Rb2LiLaH5 in No. 129; GGA-PBE; computed energy gap 0.00 eV